First-principles data

Al11SiAs4Sb8 (space group Cm)
functional: PBEsol
calculated ε(lowest unoccupied) − ε(highest occupied): 0.000 eV

Ti4AlN3 MAX phase, Cr_{Al}, with 12.5% chromium
functional: vdW-DF-cx
remark: doubtful: the moment doesn't fit the electron count, so bands are partly filled on this k-mesh
calculated ε(lowest unoccupied) − ε(highest occupied): 0.000 eV

Ag2HgGeSe2Te2 (space group C2), Cd substituting for Hg, 1 in 4
functional: PBEsol
calculated ε(lowest unoccupied) − ε(highest occupied): 0.000 eV

In3Al4As4Sb3 (space group P1, no. 1)
functional: PBEsol
calculated ε(lowest unoccupied) − ε(highest occupied): 0.000 eV

ordered In0.8Al0.2As (space group Cm, no. 8), Li_{i} (q = 0), 30-atom supercell
functional: PBEsol
calculated ε(lowest unoccupied) − ε(highest occupied): 0.000 eV

cubic boron arsenide, Ni_{B}, 1 of 27 replaced
functional: CAM-B3LYP
calculated ε(lowest unoccupied) − ε(highest occupied): 0.000 eV

ordered In0.5Ga0.5Sb (space group Pmn21, no. 31), Al_{In} (site 2 of 2), 1 of 8 replaced
functional: LDA
calculated ε(lowest unoccupied) − ε(highest occupied): 0.038 eV

inverse spinel nickel gallate (space group Imma, no. 74), N_{O} (next to 3 Ga and 1 Ni), 1 of 16 replaced
functional: HSE06
remark: not the ground state
calculated ε(lowest unoccupied) − ε(highest occupied): 1.792 eV
net spin magnetic moment per cell: 7 μB
largest atomic spin magnetic moment: 1.698 μB